First-principles data

r²SCAN run on Ba8RhPd2Pt [Cmmm, orthorhombic] finished: DOS at the Fermi level (SOC included) = 0.45 per eV per atom
r²SCAN run on YRuIrGa2 [I-4m2, tetragonal] finished: DOS at the Fermi level (SOC included) = 0.25 per eV per atom
r²SCAN run on Hf6RuSb2 [P-62m] finished: DOS at the Fermi level (SOC included) = 0.64 per eV per atom
r²SCAN+rVV10 run on OsBr2Cl8 [C2/m, monoclinic] finished: DOS at the Fermi level (SOC included) = 0.26 per eV per atom
r²SCAN+rVV10 run on MnNbTe4 [P2/m, monoclinic] finished: DOS at the Fermi level (SOC included) = 0.38 per eV per atom
r²SCAN run on Mn4Ir2GaSi [P-4m2] finished: DOS at the Fermi level (SOC included) = 0.22 per eV per atom
r²SCAN run on Zr6Co2Ir [Immm] finished: DOS at the Fermi level (SOC included) = 0.87 per eV per atom, atomization energy per atom with SOC = 5.81 eV/atom
r²SCAN+rVV10 run on LaCuTe2 [P21/c, monoclinic] finished: DOS at the Fermi level (SOC included) = 0.006 per eV per atom
r²SCAN run on MgGaSn2 [P4/mmm] finished: DOS at the Fermi level (SOC included) = 0.45 per eV per atom
r²SCAN run on AuSnNb2S4 [P-3m1, trigonal] finished: DOS at the Fermi level (SOC included) = 0.19 per eV per atom
r²SCAN run on CdPtSbO6 [P-31c, trigonal] finished: DOS at the Fermi level (SOC included) = 0.59 per eV per atom
r²SCAN run on Hf2Zr2Co2In5 [P2/m, monoclinic] finished: DOS at the Fermi level (SOC included) = 0.31 per eV per atom
r²SCAN run on Nb3WB4 [Pm, monoclinic] finished: DOS at the Fermi level (SOC included) = 0.28 per eV per atom, atomization energy per atom with SOC = 7.17 eV/atom
r²SCAN run on In7Sb [Fm-3m] finished: DOS at the Fermi level (SOC included) = 0.42 per eV per atom
r²SCAN run on LaYPd4Sn2 [P-6m2, hexagonal] finished: DOS at the Fermi level (SOC included) = 0.52 per eV per atom
r²SCAN run on Ir5Ga4Al [P4/mmm, tetragonal] finished: DOS at the Fermi level (SOC included) = 0.36 per eV per atom